Computed values

## Cu4YLa (Immm, no. 71)
r2SCAN results
states at the Fermi level: 0.53 per eV per atom

## Al2ZnAuCa (I4mm, no. 107)
r2SCAN results
width of hyperbolic range: 0.00 eV
mean interband ε2 from 800 to 2500 nm: 23

## VNpTlBr6 (P-31c, no. 163)
r2SCAN+U+rVV10 results
energy of formation: -1.42 eV/atom

## ZrHfBiO6 (Cmm2, no. 35)
r2SCAN results
shear modulus: 80.8 GPa
Young's modulus: 212 GPa
Poisson ratio: 0.31
density: 7.84 g/cm³
hydrostatic bulk modulus: 183 GPa
universal anisotropy index: 2.2

## K10Po4Se (I4/m)
r2SCAN+rVV10 results
field gradient Vzz (Po): -2.61 ×10²¹ V/m²
field gradient's asymmetry (Po): 0.96
field gradient Vzz (Se): -0.012 ×10²¹ V/m²
field gradient's asymmetry (Se): 0.00

## WPuB4 (Pbam, no. 55)
r2SCAN results
resistivity times mean free path along worst axis: 344 ×10⁻¹⁶ Ω m²

## In2Rh4NiFe (P4/mmm, no. 123)
r2SCAN results
net moment: 0.79 μB/atom

## CuPt2Fe (I4/mmm, no. 139)
r2SCAN results
absorption of a small sphere in water (400 to 700 nm): 11 μm²/μm³
absorption of a small sphere in water (700 to 1350 nm): 4.4 μm²/μm³

## Ga2AgSc (Pnma, no. 62)
r2SCAN results
interband ε2 (0.5 eV): 39
interband ε2 (0.75 eV): 39
interband ε2 (1 eV): 35
interband ε2 (1.25 eV): 36
interband ε2 (1.5 eV): 34
interband ε2 (2 eV): 31

## Ir3CoFe (R3m, no. 160)
r2SCAN results
field gradient Vzz (Fe): -2.62 ×10²¹ V/m²
field gradient's asymmetry (Fe): 0.00
field gradient Vzz (Co): -1.46 ×10²¹ V/m²
field gradient's asymmetry (Co): 0.00
quadrupole coupling size (Co): 14.8 MHz
highest NQR line (Co): 3.17 MHz

## silicon disulfide (SiS2) (I212121, no. 24)
r2SCAN results
electron mass (along c): 0.53 m_e
electron mass (along b): 0.54 m_e
electron mass (along a): 1.6 m_e

## Ir4FeTi5 (P4/mmm, no. 123)
r2SCAN results
states at the Fermi level per eV per atom of its element (Ti 3d): 0.99
states at the Fermi level per eV per atom of its element (Fe 3d): 0.44
states at the Fermi level per eV per atom of its element (Ir 5d): 0.33

## ZnPtZrSc (Pmmm, no. 47)
r2SCAN results
interband ε2 (0.5 eV): 57
interband ε2 (0.75 eV): 45
interband ε2 (1 eV): 34
interband ε2 (1.25 eV): 26
interband ε2 (1.5 eV): 24
interband ε2 (2 eV): 15

## Sn3GaAu4La2 (P-4m2, no. 115)
r2SCAN results
electrons per atom (filled shells, La 5d): 2.1
band centre from the Fermi level (filled shells, La 5d): -2.36 eV
electrons per atom (filled shells, La 4f): 0.2
band centre from the Fermi level (filled shells, La 4f): -1.61 eV
electrons per atom (filled shells, Au 5d): 9.6
band centre from the Fermi level (filled shells, Au 5d): -5.23 eV

## CuRh3Sc4 (P4/mmm, no. 123)
r2SCAN results
energy of formation: -0.87 eV/atom

## Al2PdIr (Fm-3m, no. 225)
r2SCAN results
unscreened plasma energy of free electrons: 7.28 eV
lowest plasmon: 20.03 eV
plasmonic quality −ε1/ε2 at 633 nm: 1.0
sunlight absorbed by an opaque piece: 32 %
daylight through a 10 nm film: 52 %
mean interband ε2 from 800 to 2500 nm: 17

## Pt2Rh2W (C2/m, no. 12)
r2SCAN results
states at Fermi level with spin-orbit coupling: 1.03 per eV per atom
cohesive energy with spin-orbit coupling: 5.90 eV/atom

## Bi6GeSe10 (R-3m, no. 166)
r2SCAN+rVV10 shifted to the HSE06 gap results
theoretical onset above band gap: 0.45 eV
onset of direct absorption at 10 per μm: 1.74 eV
direct absorption at 589 nm: 29 per μm
efficiency of an ideal solar cell 0.5 μm thick by direct absorption: 20.6 %

## Co5Ti4Sc (P4/mmm, no. 123)
r2SCAN results
magnetisation: 0.32 T
spin polarisation at Fermi level: 65 %

## RuCoMn14 (Cmmm, no. 65)
r2SCAN results
energy of formation: -0.05 eV/atom

## Y3Ni2In3 (P-62m)
r2SCAN results
electrons per atom (filled shells, In 5p): 2.3
band centre from the Fermi level (filled shells, In 5p): -2.29 eV

## Ga2Mg3Br8 (C2/m, no. 12)
r2SCAN+rVV10 results
mean electron mass: 0.63 m_e

## RhRuNi2 (I-4m2, no. 119)
r2SCAN results
absorption of a small sphere in water (400 to 700 nm): 7.1 μm²/μm³
absorption of a small sphere in water (700 to 1350 nm): 1.7 μm²/μm³

## NaGaCl3 (P21/m)
r2SCAN+rVV10 results
mean Bader charge (Na): 0.89 e
mean Bader charge (Ga): 1.14 e
mean Bader charge (Cl): -0.68 e